Computed values

Task: estimate the optB88-vdW//rev-vdW-DF2 result for the step in which adsorbed CH₂C(O)CHC(CH₂)O and adsorbed O react to give adsorbed CH₂C(O)CHC(CH)O and adsorbed OH on Mo(321) (remark: not checked against measurements).
Answer: reaction energy (each species adsorbed separately) 0.12 eV

Task: estimate the RPBE//rev-vdW-DF2 result for the step in which adsorbed CCHCHCHCH(C)O and adsorbed O react to give adsorbed CCHCCHCH(C)O and adsorbed OH on Ru(101̄5) (remark: not checked against measurements).
Answer: reaction energy (each species adsorbed separately) 0.90 eV

Q: What does ωB97M-V//r2SCAN+rVV10 give for the reaction O-AlEt2* → O-AlHEt* + CH2=CH2 (β-hydride elimination; following O-H* + AlEt3 → O-AlEt2* + C2H6; the grafted Al is bonded to one O and one OH of the surface) on hydroxylated (101) surface of α-cristobalite SiO₂, 4.9 OH nm⁻², all single silanols (1.63 nm² cell) (remark: not checked against measurements)?
A: The reaction energy (to the separated products) is 1.64 eV, the reaction energy (to the separated products, at the best site found) is 1.36 eV, the reaction energy (to the adsorbed products, before desorption) is 1.45 eV and the desorption energy of the gaseous product is 0.19 eV.

Q: What does r2SCAN+rVV10//rev-vdW-DF2 give for Rh(hfac)(CO)* dissociation to Rh(CO)* + hfac* on the (211) facet of rhodium (hfac: hexafluoroacetylacetonate) (remark: this method puts whole depositions too far uphill; the slab's lower magnetic state isn't used)?
A: The reaction energy (each species adsorbed separately) is -0.24 eV.